evGW@r²SCAN run on HfBaAs2O8 (space group #12) finished: calculated band gap = 7.69 eV
r²SCAN run on AuCs2As (space group #63) finished: lattice constant a = 11.14 Å, lattice constant b = 7.818 Å, lattice constant c = 6.797 Å, density = 6.035 g/cm³, mean distance to the nearest neighbour = 3.099 Å, shortest distance from As to its first shell of neighbours = 2.502 Å